DFT results

We ran HLE17 on the (001) surface plane of MoIr$_2$ [I4$_1$/amd] (5.8 Å film) and found that its DOS within ~0.2 eV of E$_F$ is 1.599 states/eV per atom.